{"formula": "trigonal ordered Hf0.5Zr0.5Se1.5Te0.5", "sg": "P3m1, trigonal", "case": "(0001) biaxial strain, ε = -1%", "xc": "rVV10", "lowest optical phonon at the zone centre (negative if imaginary) [cm⁻¹]": 23.19}
{"formula": "trigonal Cd2 Mg1 Se3", "sg": "P3m1, trigonal", "xc": "WC", "calculated band gap [eV]": 0.99}
{"formula": "MnSc2S2Se2", "sg": "P1", "xc": "r²SCAN+rVV10", "magnetic moment [μB per atom]": 0.71}
{"formula": "monoclinic Co7 Ni1 Ti4", "sg": "P2/m, monoclinic", "xc": "optB86b-vdW", "density of states within about 0.4 eV of the Fermi level [states/eV per atom]": 1.411}
{"formula": "triclinic ordered Zr0.5Ti0.5S2Br1.5Cl0.5", "sg": "P1, triclinic", "xc": "HSE06+D3(BJ)", "volume [Å³ per atom]": 23.4}
{"formula": "InGa4Al2Sb7", "sg": "R3m", "xc": "DFT (r2SCAN)", "electron effective mass [electron masses]": 0.03}
{"formula": "trigonal Cu3 Rb1 S1 Se1", "sg": "P3m1, trigonal", "xc": "DD-PBE0", "calculated smallest direct gap [eV]": 3.319}
{"formula": "SrAg2S2", "sg": "P-3m1", "xc": "DFT-PBEsol", "formation energy [eV per atom]": -0.93}
{"formula": "orthorhombic GdScO3", "case": "+3% axial strain in the [100] direction", "xc": "DFT-PBEsol", "lowest optical phonon at the zone centre (negative if imaginary) [cm⁻¹]": 78.24}
{"formula": "tetragonal B1 In3 P4", "sg": "P-4m2, tetragonal", "xc": "DFT-PBEsol", "shear modulus (Hill average) [GPa]": 36.80, "Young's modulus (Hill average) [GPa]": 95.70, "elastic constant C11 [GPa]": 129.8, "elastic constant C12 [GPa]": 39.28, "elastic constant C13 [GPa]": 62.55}
{"formula": "tetragonal Be1 Ge2 P4 Sn1", "sg": "I-4, tetragonal", "xc": "DFT (r2SCAN)", "calculated band gap [eV]": 0.00}
{"formula": "ZnSc2O4", "sg": "Fd-3m", "xc": "DFT (r2SCAN)", "electron effective mass [electron masses]": 0.47}
{"formula": "orthorhombic Bi3 La4 Pt4 Sb1", "sg": "Imm2, orthorhombic", "xc": "DFT (LDA)", "remark": "doubtful: it includes the strain energy of another functional's geometry", "formation energy [eV per atom]": -0.95}
{"formula": "tetragonal ordered TiSi0.5Ge0.5O4", "sg": "I-4m2, tetragonal", "xc": "SevenNet-0 (machine-learned potential)", "formation energy [eV per atom]": -2.50}
{"formula": "monoclinic Ba1 Ca1 O6 Sr1 Te1", "sg": "Cm, monoclinic", "xc": "DFT-PBEsol", "electron effective mass [electron masses]": 0.50}
{"formula": "monoclinic Al2 N6 Sc3 Y1", "sg": "P2/m, monoclinic", "xc": "DFT (r2SCAN)", "calculated smallest direct gap [eV]": 0.745}
{"formula": "tetragonal Al1 Au2 Mg1", "sg": "P4/mmm, tetragonal", "xc": "DFT (r2SCAN)", "phonon-limited resistivity at 300 K [μΩ cm]": 10.1}
{"formula": "Ag3NbS3Se", "sg": "R3m", "xc": "DFT-PBEsol", "elastic Debye temperature [K]": 195.1}
{"formula": "Y4AsSbBi2", "sg": "P2/m", "xc": "PET-MAD-S 1.6 (machine-learned potential)", "lowest optical phonon at the zone centre (negative if imaginary) [cm⁻¹]": 52.54}
{"formula": "orthorhombic As1 Cd1 P1", "sg": "I212121, orthorhombic", "xc": "hybrid DFT (HSE06)", "formation energy [eV per atom]": -0.15}
{"formula": "tetragonal ordered Zn0.5Cd0.5O", "sg": "P4/mmm, tetragonal", "case": "+2.4% axial strain in the [001] direction", "xc": "DFT (r2SCAN)", "volume [Å³ per atom]": 11.7}
{"formula": "cubic Al1 F6 Fr2 Na1", "sg": "Fm-3m, cubic", "xc": "hybrid DFT (HSE06)", "remark": "without LO-TO splitting", "highest zone-center phonon [cm⁻¹]": 516}
{"formula": "monoclinic Ca1 Hf1 O6 Pb1 Zr1", "sg": "Cm, monoclinic", "xc": "SevenNet-l3i5 (machine-learned potential)", "remark": "doubtful: the cell and its end members may not have kept one structure", "energy of mixing from CaPbHf2O6 and CaPbZr2O6 in the Imm2 structure [meV/atom]": -0.383}
{"formula": "delta-AuSn", "sg": "P63/mmc, hexagonal", "case": "(0001) biaxial strain, ε = -1.2%", "xc": "hybrid DFT (HSE06)", "remark": "without LO-TO splitting", "highest zone-center phonon [cm⁻¹]": 149}